compound & symmetry & system & functional & result \\
\hline
tetragonal LaOI & P4/nmm & two-dimensional crystal, 2 ML & HSE06@PBE & IP 7.14 eV \\
monoclinic HfSnSe₄ & P2/m & - & PBE+D3(BJ) & average volume per atom 25.2 Å^3/atom \\